First-principles data

CaBi2O6 [P-31m], -1% biaxial strain in the (0001) plane by DSH => calculated E_gap 4.17 eV
Ge3C [P-4m2] by LAK (remark: doubtful: it includes the strain energy of another functional's geometry) => mixing energy relative to Ge and C in the Fd-3m structure 577.8 meV per atom
K4Br2IClF4 [Amm2, #38] by DFT (LDA) => mean atomic volume 22.0 Å3/atom
Ga2Al2AsSb3 [P3m1] by DFT (LDA) => D(E) averaged from about 0.2 eV below to about 0.2 eV above EF 0.035 states/eV per atom, VRH shear modulus G 33.20 GPa, Hill-averaged Young's modulus 83.80 GPa, second-order elastic constant C11 105.8 GPa, second-order elastic constant C12 38.82 GPa, second-order elastic constant C13 27.60 GPa
Sc2PAs [R-3m, #166] by DFT (LDA) => D(E) averaged from about 0.2 eV below to about 0.2 eV above EF 0.145 states/eV per atom
Ge2MnSe4 [R-3m, #166], external pressure of 2 GPa by HSE12s => maximum site-projected spin moment 4.380 Bohr magnetons
InLuSe2 [R3m, #160], (0001) biaxial strain, ε = +1% by DFT (PBEsol) => strain energy 1.244 meV per atom, mean biaxial stress (tension positive) 0.748 GPa
Rb2SO2F4 [I4/mmm, #139] by hybrid DFT (HSE06) (remark: without LO-TO splitting) => highest Γ-point phonon frequency 1157 cm^-1
CsLi2BiBr6 [R-3] by HSE03 => calculated min. direct gap 4.098 eV
InTi2S [R3m, #160] by DFT (r2SCAN) (remark: without LO-TO splitting) => highest Γ-point phonon frequency 406 cm^-1
ZrHf2S4Te2 [P3m1, #156], external pressure of 4 GPa by r2SCAN+D3(BJ) => lowest zone-center optical phonon frequency (negative if imaginary) 28.34 cm^-1
PbZrO3 (lead zirconium oxide) [R-3, #148], in the unit cell of CaZrO3 by hybrid DFT (HSE06) => calculated E_gap 3.82 eV